DFT results

With DD-PBE0 on HSE06 geometries, we obtain for the Ti(i) defect in hexagonal gallium mononitride (charge +1, spin 3/2, about C3v symmetry, nucleus: Ga with 4 N at 1.92 to 1.95 Å, 4.08 Å from the atom with the most spin, mean of 3 alike) (remark: the ground state is unsure) a quadrupole coupling eQVzz/h of ⁶⁹Ga of 2.66 MHz and a net spin on the atom (in its Voronoi cell) of 0.009 electrons.
Calculations on the gas-phase ion-pair formation e⁻ + IrCp(CO)(CNMe) → IrCp(CNMe)⁻ + CO⁺ + e⁻ (CNMe: methyl isocyanide) with B2GP-PLYP-D3(BJ)//ωB97X-D3(BJ) (remark: not checked against measurements) yield a thermochemical threshold energy at 0 K of 15.73 eV.